Computed values

formula & case & theory & remark & shortest Mg-Al distance [Å] & shortest Mg-Mg distance [Å] & expansion normal to the boundary, relative to the clean one [Å] \\
\hline
Mg in fcc Al (at the Σ3 (112)[1$\bar{1}$0] STGB) & substitutional solute on the Al site, 5.12 atoms nm⁻² & r2SCAN & the solute changed the boundary's structure & 2.82 & 2.82 & -0.19 \\